Calculated properties

formula, space group, functional, volume [Å³ per atom]
Pd5AlGe, No. 123, DFT (PBEsol), 15